[PBEsol] KNa3H4S4 (P1): D_calc = 1.413 g cm⁻³, mean nearest-neighbor separation = 1.858 angstrom, lattice constant a = 4.313 angstrom, unit-cell parameter b = 7.617 angstrom, cell parameter along the c axis = 8.601 angstrom, mean separation ⟨d⟩ between potassium and its 8 closest neighbors = 3.283 angstrom
[r2SCAN] In2AlPBi2 (I-4m2): D_calc = 6.145 g cm⁻³, mean nearest-neighbor separation = 2.683 angstrom, mean separation ⟨d⟩ between aluminum and its 4 closest neighbors = 2.737 angstrom
[HSE06] Sr2BiSbO4BrCl (Pm): D_calc = 5.082 g cm⁻³, mean nearest-neighbor separation = 2.326 angstrom, lattice constant a = 7.016 angstrom, unit-cell parameter b = 4.212 angstrom, cell parameter along the c axis = 7.815 angstrom, interaxial angle β in the conventional cell = 104.1 deg
[r2SCAN] orthorhombic CdCu2MgO4 (Cmmm): D_calc = 6.675 g cm⁻³, mean nearest-neighbor separation = 2.114 angstrom, lattice constant a = 6.189 angstrom, unit-cell parameter b = 8.631 angstrom, cell parameter along the c axis = 3.053 angstrom, mean separation ⟨d⟩ between cadmium and its 6 closest neighbors = 2.269 angstrom
[r2SCAN] Sn2Si5C (Pm): D_calc = 3.941 g cm⁻³, mean nearest-neighbor separation = 2.201 angstrom, lattice constant a = 6.695 angstrom, unit-cell parameter b = 3.874 angstrom, cell parameter along the c axis = 6.765 angstrom, interaxial angle β in the conventional cell = 110.6 deg
[r2SCAN] trigonal FeSe2Ti3Zr3 (P31m): D_calc = 6.665 g cm⁻³, mean nearest-neighbor separation = 2.606 angstrom, lattice constant a = 7.271 angstrom, cell parameter along the c axis = 6.868 angstrom, mean separation ⟨d⟩ between titanium and its 2 closest neighbors = 2.526 angstrom
[HSE06] rhombohedral BiC3N6Y (R3c): D_calc = 3.725 g cm⁻³, mean nearest-neighbor separation = 1.420 angstrom, lattice constant a = 6.602 angstrom, cell parameter along the c axis = 29.62 angstrom, mean separation ⟨d⟩ between yttrium and its 6 closest neighbors = 2.353 angstrom, mean separation ⟨d⟩ between bismuth and its 6 closest neighbors = 2.468 angstrom
[HSE06] monoclinic KRb3Sn2Zn2 (Pm): D_calc = 3.494 g cm⁻³, mean nearest-neighbor separation = 3.214 angstrom, lattice constant a = 6.947 angstrom, unit-cell parameter b = 6.636 angstrom, cell parameter along the c axis = 7.163 angstrom, interaxial angle β in the conventional cell = 107.2 deg
[r2SCAN] Cs6Sn2Bi3Sb3 (P1): D_calc = 5.124 g cm⁻³, mean nearest-neighbor separation = 3.367 angstrom, lattice constant a = 8.887 angstrom, unit-cell parameter b = 8.887 angstrom, cell parameter along the c axis = 9.838 angstrom, mean separation ⟨d⟩ between antimony and its 2 closest neighbors = 2.946 angstrom
[HSE06] Li4La3SbO8 (I4mm): D_calc = 5.112 g cm⁻³, mean nearest-neighbor separation = 2.110 angstrom, lattice constant a = 4.943 angstrom, cell parameter along the c axis = 18.46 angstrom, average distance from La to the nearest atom = 2.136 angstrom, average distance from Sb to the nearest atom = 1.923 angstrom
[r2SCAN] tetragonal Al3GaNi4Y8 (I4/mmm): D_calc = 5.349 g cm⁻³, mean nearest-neighbor separation = 2.949 angstrom, lattice constant a = 6.899 angstrom, cell parameter along the c axis = 14.31 angstrom, mean separation ⟨d⟩ between gallium and its 14 closest neighbors = 3.289 angstrom, mean separation ⟨d⟩ between aluminum and its 14 closest neighbors = 3.276 angstrom
[PBEsol] Pb8Sn2Se6TeS3 (Pm): D_calc = 7.783 g cm⁻³, mean nearest-neighbor separation = 2.990 angstrom, lattice constant a = 7.388 angstrom, unit-cell parameter b = 4.284 angstrom, cell parameter along the c axis = 17.66 angstrom, interaxial angle β in the conventional cell = 98.11 deg
[PBEsol] orthorhombic Al6Co2PtRh3 (Cmmm): D_calc = 8.511 g cm⁻³, mean nearest-neighbor separation = 2.496 angstrom, lattice constant a = 4.124 angstrom, unit-cell parameter b = 12.35 angstrom, cell parameter along the c axis = 6.002 angstrom, mean separation ⟨d⟩ between cobalt and its 8 closest neighbors = 2.489 angstrom
[r2SCAN] tetragonal As2Au5Ba2Sb (P-4m2): D_calc = 10.08 g cm⁻³, mean nearest-neighbor separation = 2.825 angstrom, lattice constant a = 5.089 angstrom, cell parameter along the c axis = 9.742 angstrom, mean separation ⟨d⟩ between arsenic and its 4 closest neighbors = 2.709 angstrom, mean separation ⟨d⟩ between antimony and its 4 closest neighbors = 2.761 angstrom
[HSE06] monoclinic Ag2In2SSe2Te (C2): D_calc = 5.515 g cm⁻³, mean nearest-neighbor separation = 2.577 angstrom, lattice constant a = 13.36 angstrom, unit-cell parameter b = 6.188 angstrom, cell parameter along the c axis = 6.210 angstrom, interaxial angle β in the conventional cell = 116.5 deg
[PBEsol] BaEu3Ti4O10 (I4/mmm): D_calc = 6.725 g cm⁻³, mean nearest-neighbor separation = 2.101 angstrom, lattice constant a = 5.531 angstrom, cell parameter along the c axis = 15.25 angstrom, mean separation ⟨d⟩ between barium and its 8 closest neighbors = 2.709 angstrom, mean separation ⟨d⟩ between europium and its 8 closest neighbors = 2.689 angstrom